First-principles data

compound; space group; system; theory; remark; surface energy [J/m2]
(001)-oriented Al8Cr surface; I4/mmm; film thickness 3.9 Å; PET-OMat-S (machine-learned potential); -; 1.14
PtAu5Cu6; Immm; (001) surface, 11.8 Å film; r2SCAN; -; 1.35
(11-20)-oriented SeTeTlY surface; P-6m2; film thickness 10.5 Å; r2SCAN; -; 0.52
(110)-oriented MgScY2 surface; P4mm; film thickness 7.4 Å; HSE06; doubtful: it includes the strain energy of another functional's geometry; 1.03
YHfN2; R-3m; (11-20) surface, 4.9 Å film; optB88-vdW; doubtful: it includes the strain energy of another functional's geometry; 2.88
(010)-oriented Al2HfIr surface; Cmcm; film thickness 19.1 Å; r²SCAN+SOC; doubtful: it includes the strain energy of another functional's geometry; 1.95
(100)-oriented Cl2Cs2F2Pb surface; I4/mmm; film thickness 4.9 Å; LDA; doubtful: it includes the strain energy of another functional's geometry; 0.24
Cs2In2As2O; C2/m; (010) surface, 4.3 Å film; r2SCAN; -; 0.42
(0001)-oriented alpha-Ga2O3 surface; -; film thickness 6.7 Å; r2SCAN; -; 1.19
(10-10)-oriented Ge2Mo3SiTi3 surface; P-62m; film thickness 18.1 Å; HSE06; doubtful: it includes the strain energy of another functional's geometry; 2.24
(001)-oriented MoSiZr surface; Pnma; film thickness 12.3 Å; PBEsol; -; 2.62
(110)-oriented CuInSn2 surface; P4/mmm; film thickness 6.8 Å; PBEsol; -; 0.39
(11-20)-oriented ordered Hf0.75Ti0.25P surface; P3m1; film thickness 9.0 Å; r2SCAN; -; 1.82
(10-10)-oriented CMo2 surface; P-31m; film thickness 18.0 Å; PBEsol; -; 3.44
(100)-oriented MoRuV surface; P4/nmm; film thickness 4.5 Å; r²SCAN+D3(BJ); doubtful; 3.64
(11-20)-oriented Cd4NaP3 surface; R-3m; film thickness 4.3 Å; TM; doubtful: it includes the strain energy of another functional's geometry; 0.63
(110)-oriented Au2HfZn surface; Fm-3m; film thickness 6.9 Å; PBEsol; -; 1.52
Hf4CN; I41md; (110) surface, 10.7 Å film; HSE06; doubtful: it includes the strain energy of another functional's geometry; 2.70
Tl2Pd3Se4; Fmmm; (001) surface, 12.0 Å film; vdW-DF2; doubtful: it includes the strain energy of another functional's geometry; 0.16
(001)-oriented Ag2Ba3Sn2 surface; C2/m; film thickness 7.8 Å; LDA; -; 0.79
(100)-oriented CaGe2Rh2 surface; I4/mmm; film thickness 4.1 Å; r2SCAN; -; 1.51
(101)-oriented AuLaO surface; P4/nmm; film thickness 14.1 Å; HSE06; -; 0.61
(001)-oriented SiTaZr surface; I4/mmm; film thickness 7.3 Å; PET-OMat-S (machine-learned potential); -; 1.47
(11-20)-oriented ordered Ba0.5Sr0.5AgZn surface; P-3m1; film thickness 9.2 Å; MS1; doubtful: it includes the strain energy of another functional's geometry; 0.63
(010)-oriented Al6Ir5Rh surface; Cmmm; film thickness 12.7 Å; MS0; doubtful: it includes the strain energy of another functional's geometry; 2.19
(10-10)-oriented Ca2O3Sr surface; P-3m1; film thickness 9.0 Å; rigid-ion Morse (force field); -; 2.04
Ca5Pt2; C2/c; (001) surface, 11.2 Å film; HSE06; doubtful: it includes the strain energy of another functional's geometry; 0.73
(010)-oriented AgCaSb surface; Pnma; film thickness 6.8 Å; PET-MAD-S 1.6 (machine-learned potential); -; 0.83
(110)-oriented AsCoO4 surface; Imma; film thickness 4.0 Å; r2SCAN; -; 0.69
(010)-oriented AlMg2Pt3 surface; Cmmm; film thickness 12.3 Å; PBEsol; -; 1.79
(001)-oriented monazite-type O4PbSe surface; -; film thickness 3.5 Å; rev-vdW-DF2; doubtful: it includes the strain energy of another functional's geometry; 0.39
(010)-oriented O6PbSnSr2 surface; P21/c; film thickness 11.8 Å; PBEsol+D3(BJ); doubtful: it includes the strain energy of another functional's geometry; 1.52